DFT results

PET-MAD-S 1.6 (machine-learned potential) gives SeSn3Te3Zn in R3m a cell volume per atom of 38.9 Å3/atom. GGA-PBEsol gives a 2D form of tin(IV) oxide (SnO2) a formation energy of -1.58 eV atom⁻¹.